{"compound": "C12H12Cl2CuN4O10", "space_group": "P-1", "method": "r²SCAN+rVV10", "average atomic basin volume of copper from Bader analysis [Å3]": 10.4, "average atomic basin volume of carbon from Bader analysis [Å3]": 9.6, "average atomic basin volume of oxygen from Bader analysis [Å3]": 16.8, "average atomic basin volume of nitrogen from Bader analysis [Å3]": 14.2, "average atomic basin volume of hydrogen from Bader analysis [Å3]": 4.9, "average atomic basin volume of chlorine from Bader analysis [Å3]": 5.5}
{"compound": "Mn3HgI8", "space_group": "R-3m", "method": "r²SCAN+U+rVV10", "average atomic basin volume of mercury from Bader analysis [Å3]": 22.3, "average atomic basin volume of manganese from Bader analysis [Å3]": 13.7, "average atomic basin volume of iodine from Bader analysis [Å3]": 44.0}
{"compound": "CrInK2Br6", "space_group": "P21/c", "method": "r²SCAN+U+rVV10", "average atomic basin volume of potassium from Bader analysis [Å3]": 22.1, "average atomic basin volume of indium from Bader analysis [Å3]": 26.1, "average atomic basin volume of chromium from Bader analysis [Å3]": 10.6, "average atomic basin volume of bromine from Bader analysis [Å3]": 38.2}
{"compound": "GaCoIr2", "space_group": "Fm-3m", "method": "DFT (r2SCAN)", "average atomic basin volume of iridium from Bader analysis [Å3]": 17.2, "average atomic basin volume of cobalt from Bader analysis [Å3]": 9.4, "average atomic basin volume of gallium from Bader analysis [Å3]": 9.5}
{"compound": "ThHg2Rb2I6", "space_group": "C2/m", "method": "r²SCAN+rVV10", "average atomic basin volume of rubidium from Bader analysis [Å3]": 31.7, "average atomic basin volume of mercury from Bader analysis [Å3]": 44.8, "average atomic basin volume of thorium from Bader analysis [Å3]": 23.0, "average atomic basin volume of iodine from Bader analysis [Å3]": 53.6}
{"compound": "Al11FeY", "space_group": "C2/m", "method": "DFT (r2SCAN)", "average atomic basin volume of yttrium from Bader analysis [Å3]": 16.4, "average atomic basin volume of iron from Bader analysis [Å3]": 23.0, "average atomic basin volume of aluminum from Bader analysis [Å3]": 15.8}
{"compound": "MgPo2", "space_group": "Pa-3", "method": "r²SCAN+rVV10", "average atomic basin volume of magnesium from Bader analysis [Å3]": 7.2, "average atomic basin volume of polonium from Bader analysis [Å3]": 44.4}
{"compound": "Pb2TmSbO6", "space_group": "C2/c", "method": "DFT (r2SCAN)", "average atomic basin volume of lead from Bader analysis [Å3]": 20.7, "average atomic basin volume of thulium from Bader analysis [Å3]": 11.9, "average atomic basin volume of antimony from Bader analysis [Å3]": 8.8, "average atomic basin volume of oxygen from Bader analysis [Å3]": 13.2}
{"compound": "BaNiRhAs2", "space_group": "I-4m2", "method": "DFT (r2SCAN)", "average atomic basin volume of barium from Bader analysis [Å3]": 26.4, "average atomic basin volume of nickel from Bader analysis [Å3]": 13.6, "average atomic basin volume of rhodium from Bader analysis [Å3]": 18.8, "average atomic basin volume of arsenic from Bader analysis [Å3]": 23.0}
{"compound": "Cs2LaU3O12", "space_group": "R-3m", "method": "DFT (r2SCAN)", "average atomic basin volume of cesium from Bader analysis [Å3]": 42.1, "average atomic basin volume of lanthanum from Bader analysis [Å3]": 19.2, "average atomic basin volume of uranium from Bader analysis [Å3]": 14.2, "average atomic basin volume of oxygen from Bader analysis [Å3]": 17.7}
{"compound": "C11H15ClN4O2", "space_group": "P-1", "method": "r²SCAN+rVV10", "average atomic basin volume of carbon from Bader analysis [Å3]": 7.8, "average atomic basin volume of hydrogen from Bader analysis [Å3]": 6.1, "average atomic basin volume of oxygen from Bader analysis [Å3]": 15.9, "average atomic basin volume of nitrogen from Bader analysis [Å3]": 11.7, "average atomic basin volume of chlorine from Bader analysis [Å3]": 27.9}
{"compound": "PtNi2Cr", "space_group": "P4/mmm", "method": "DFT (r2SCAN)", "average atomic basin volume of chromium from Bader analysis [Å3]": 9.7, "average atomic basin volume of nickel from Bader analysis [Å3]": 11.1, "average atomic basin volume of platinum from Bader analysis [Å3]": 17.7}
{"compound": "Zn2Mn(PO4)2", "space_group": "P-1", "method": "r²SCAN+U", "average atomic basin volume of zinc from Bader analysis [Å3]": 9.7, "average atomic basin volume of manganese from Bader analysis [Å3]": 11.8, "average atomic basin volume of phosphorus from Bader analysis [Å3]": 2.7, "average atomic basin volume of oxygen from Bader analysis [Å3]": 14.0}
{"compound": "Ga3Ni2La3", "space_group": "P-62m", "method": "DFT (r2SCAN)", "average atomic basin volume of lanthanum from Bader analysis [Å3]": 22.6, "average atomic basin volume of nickel from Bader analysis [Å3]": 18.8, "average atomic basin volume of gallium from Bader analysis [Å3]": 24.4}
{"compound": "Sn2Zn2K3Cs", "space_group": "Pm", "method": "DFT (r2SCAN)", "average atomic basin volume of cesium from Bader analysis [Å3]": 42.6, "average atomic basin volume of potassium from Bader analysis [Å3]": 26.5, "average atomic basin volume of zinc from Bader analysis [Å3]": 32.2, "average atomic basin volume of tin from Bader analysis [Å3]": 57.6}
{"compound": "AgCoCaP", "space_group": "P4/nmm", "method": "DFT (r2SCAN)", "average atomic basin volume of calcium from Bader analysis [Å3]": 14.1, "average atomic basin volume of cobalt from Bader analysis [Å3]": 11.7, "average atomic basin volume of silver from Bader analysis [Å3]": 25.6, "average atomic basin volume of phosphorus from Bader analysis [Å3]": 22.3}
{"compound": "SrSc(PO4)2", "space_group": "C2/m", "method": "DFT (r2SCAN)", "average atomic basin volume of strontium from Bader analysis [Å3]": 17.6, "average atomic basin volume of scandium from Bader analysis [Å3]": 8.3, "average atomic basin volume of phosphorus from Bader analysis [Å3]": 2.8, "average atomic basin volume of oxygen from Bader analysis [Å3]": 16.6}
{"compound": "Sn4CaSe6", "space_group": "P1", "method": "r²SCAN+rVV10", "average atomic basin volume of calcium from Bader analysis [Å3]": 14.5, "average atomic basin volume of tin from Bader analysis [Å3]": 24.0, "average atomic basin volume of selenium from Bader analysis [Å3]": 33.7}
{"compound": "NbTeSe2", "space_group": "P2/m", "method": "r²SCAN+rVV10", "average atomic basin volume of niobium from Bader analysis [Å3]": 13.3, "average atomic basin volume of tellurium from Bader analysis [Å3]": 36.7, "average atomic basin volume of selenium from Bader analysis [Å3]": 26.4}
{"compound": "C9H6Cl4N4O2", "space_group": "P-1", "method": "r²SCAN+rVV10", "average atomic basin volume of carbon from Bader analysis [Å3]": 7.5, "average atomic basin volume of hydrogen from Bader analysis [Å3]": 3.4, "average atomic basin volume of oxygen from Bader analysis [Å3]": 19.1, "average atomic basin volume of nitrogen from Bader analysis [Å3]": 15.2, "average atomic basin volume of chlorine from Bader analysis [Å3]": 27.5}
{"compound": "Y6SiAs2Te3", "space_group": "C2/m", "method": "r²SCAN+rVV10", "average atomic basin volume of yttrium from Bader analysis [Å3]": 16.4, "average atomic basin volume of silicon from Bader analysis [Å3]": 35.0, "average atomic basin volume of arsenic from Bader analysis [Å3]": 34.2, "average atomic basin volume of tellurium from Bader analysis [Å3]": 40.1}
{"compound": "SrCo2Al5", "space_group": "Immm", "method": "DFT (r2SCAN)", "average atomic basin volume of strontium from Bader analysis [Å3]": 18.9, "average atomic basin volume of cobalt from Bader analysis [Å3]": 31.2, "average atomic basin volume of aluminum from Bader analysis [Å3]": 11.7}
{"compound": "NiAg6Cl12", "space_group": "R-3", "method": "r²SCAN+U+rVV10", "average atomic basin volume of silver from Bader analysis [Å3]": 18.1, "average atomic basin volume of nickel from Bader analysis [Å3]": 10.0, "average atomic basin volume of chlorine from Bader analysis [Å3]": 25.3}
{"compound": "Tl2AuMg3Gd3", "space_group": "P-62m", "method": "DFT (r2SCAN)", "average atomic basin volume of gadolinium from Bader analysis [Å3]": 21.0, "average atomic basin volume of magnesium from Bader analysis [Å3]": 8.6, "average atomic basin volume of gold from Bader analysis [Å3]": 47.8, "average atomic basin volume of thallium from Bader analysis [Å3]": 43.7}